Computed values

Q: What does scalar-relativistic LDA give for a free pair of neutral boron and barium atoms (lowest electronic state found, relative to the separated-atom limit) (remark: not checked against measurements)?
A: The interaction energy (0.15 Å apart) is 9138.8 eV, the interaction energy (0.2 Å apart) is 5295.7 eV, the interaction energy (0.25 Å apart) is 3284.3 eV, the interaction energy (0.3 Å apart) is 2163.1 eV, the interaction energy (0.35 Å apart) is 1505.4 eV and the interaction energy (0.4 Å apart) is 1091.5 eV.

Q: What does HSE06 on r2SCAN geometries give for an O atom (bonded to 4 In; 2.57 Å from the defect) at an O vacancy holding two H (charge +2; as one H on metal and a hydroxyl; the missing O was bonded to 2 In and 1 Ga; nearest metals Ga at 1.7 Å, In at 2.0 Å, In at 2.3 Å, In at 3.6 Å and Zn at 4.6 Å) in amorphous InGaZnO4 of low density (4.75 g/cm³) (remark: such values missed their lab check; a learned potential made the glass)?
A: The quadrupole coupling C_Q of ¹⁷O is 2.83 MHz.